* Al$_{2}$Bi$_{3}$In$_{2}$P (P-4m2, tetragonal): r2SCAN bulk modulus 47 GPa
* Cu$_{4}$GeS$_{8}$SiZn$_{2}$ (Pm, monoclinic): SevenNet-l3i5 (machine-learned potential) bulk modulus 72 GPa
* Cd2Zn5Se7 (R3m): Stillinger-Weber (force field) bulk modulus 62 GPa
* BiIn$_{4}$NP$_{2}$ (Pmm2, orthorhombic): N12 bulk modulus 62 GPa